formula & symmetry & system & functional & result \\
\hline
CdHgSeTe & P3m1 & -1% uniaxial strain along [0001] & Stillinger-Weber (force field) & lowest zone-center optical phonon frequency (negative if imaginary) 52.15 cm-1 \\
CaAgAs & P63/mmc & uniaxial strain ε = +1% along [11-20] & DFT (LDA) & calculated band-gap energy 0.00 eV \\